Simulation summary

According to PBEsol, GeSi$_2$N$_4$ in I$\bar{4}$2d has a calculated largest spacing between adjacent energy levels near the Fermi level of 3.084 eV and a calculated highest occupied to lowest unoccupied eigenvalue gap of 3.084 eV.
According to PBE+D3(BJ), I substituting for Te (site 1 of 2) in Sn2SSeTe2 in P3m1 (1 in 8) has a density of states within about 0.4 eV of the Fermi energy of 0.354 states/eV per atom.
At the LDA level, L10 NiPd shows a magnetic moment per atom of 0.53 Bohr magnetons per atom.
According to PBEsol, a neutral Ni vacancy (site 1 of 2) in CoNi3Si8 in Pmmm (24-atom cell) has a density of states within about 0.4 eV of the Fermi energy of 0.257 states/eV per atom.
According to SevenNet-0 (machine-learned potential), As substituting for S in galena (PbS) in Fm-3m (1 in 16) has a substitution energy E$_{sub}$ of 1.24 eV.
At the PBEsol level, a Sc dopant on a Zr site (ScZr) in cubic Laves phase ZrMo$_2$ (1 in 8) shows a density of states within about 0.4 eV of the Fermi energy of 0.666 states/eV per atom.
According to PBE, N substituting for O in LaOH in P4/nmm (12.5% N) has a cell length a of 8.122 Å, a cell parameter along the c axis of 5.701 Å, an average nearest-neighbor distance at the 4-coordinate dopant site of 2.461 Å and an atomic volume change ΔΩ/Ω$_0$ of 0.686 %.
At the LDA level, a (110)-oriented surface of thortveitite-type In$_2$Ge$_2$O$_7$ (15.7 Å film) shows an electron affinity χ of 6.19 eV.
According to r2SCAN, the (100) surface of TiWO5 in Pmn21 (5.7 Å film) has a VBM depth below vacuum of 7.42 eV.
At the LDA level, a (010)-oriented surface of ordered Cd$_{0.75}$Zn$_{0.25}$S$_{0.5}$Se$_{0.5}$ in Cm (10.4 Å film) shows an electron affinity χ of 4.59 eV.
At the revPBE+D3(BJ) level, ordered In$_{0.5}$Al$_{0.5}$N in P3m1 shows a calculated minimum direct band gap of 0.977 eV. When In0.5Al0.5N (alloy, wurtzite, P63mc) is measured, the optical gap is 2.56 eV (film, sputtered on sapphire, degenerate n-type 10^20-10^21 cm-3, Burstein-Moss shifted).
According to HSE06@PBE, zircon (ZrSiO$_4$) has a calculated minimum direct band gap of 7.351 eV.